First-principles data

| crystal | symmetry | system | theory | remark | result |
|---|---|---|---|---|---|
| BiLi4RbCsSb | Pmm2 | - | LDA | doubtful | m_h* (harmonic average over directions) 0.260 mₑ |
| CoNi2Si6 | P-3m1 | - | r2SCAN | - | average volume per atom 13 A^3/atom |
| In2PSb | I-42d | - | HSE06 | - | calculated E_gap 0.7 eV |
| Ga2Al4N3As3 | Pmm2 | - | optB88-vdW | - | average volume per atom 16 A^3/atom |
| AuGa | P63/mmc | - | r2SCAN | - | minimum optical phonon frequency ω_min at the Γ point (imaginary modes negative) 45.01 cm-1 |
| AsOF | Pna21 | - | r2SCAN+D3(BJ) | without LO-TO splitting | highest optical phonon frequency at Γ 804 cm-1 |
| CuLiSe | F-43m | - | SG4 | - | m_h* (harmonic average over directions) 0.214 mₑ; Voigt–Reuss–Hill shear modulus 33.22 GPa; Young's modulus (Voigt–Reuss–Hill average) 85.20 GPa; elastic constant C11 98.14 GPa; elastic constant C12 48.81 GPa |
| HfNb2Mo | Immm | - | r2SCAN | - | lattice parameter a 3.289 Å; unit-cell edge length b 4.721 Å; lattice parameter c 9.395 Å; crystallographic density D_x 10.48 g/cc; mean nearest-neighbor separation 2.768 Å |
| RbHCl2 | I4/mcm | - | PET-OMat-S+D3(BJ) (machine-learned potential) | - | Voigt–Reuss–Hill shear modulus 7.23 GPa; Young's modulus (Voigt–Reuss–Hill average) 18.61 GPa; elastic constant C11 26.04 GPa; elastic constant C12 13.83 GPa; elastic constant C13 8.67 GPa; elastic constant C33 19.74 GPa |
| InBaGe | Pnma | - | PBEsol | - | formation enthalpy -0.5 eV atom⁻¹ |
| ZnY2Sb | Amm2 | - | HISS+SOC | - | DOS within ~0.2 eV of E_F 0.505 states/eV per atom; average Fermi velocity 4.301 10⁵ m/s |
| AgAuAl2O4 | P-6m2 | +2% uniaxial strain along [0001] | LDA | - | calculated E_gap 0.4 eV |